First-principles data

the transition state of the gas-phase addition MoO2(acac)2 + BH3 → MoH(O)(BH2O)(acac)2, singlet path, step 2 of 2; acac: acetylacetonate by ωB97X-D3(BJ) -> B–H separation for the bond that undergoes scission in the reaction 2.27 angstrom, Mayer bond order of the B–H bond broken in the reaction 0.03, Mo–H distance (bond formed in the reaction) 1.66 angstrom, MBO(Mo–H) for the bond formed during the reaction 0.92, B–O distance (bond formed in the reaction) 1.35 angstrom, MBO(B–O) for the bond formed during the reaction 1.18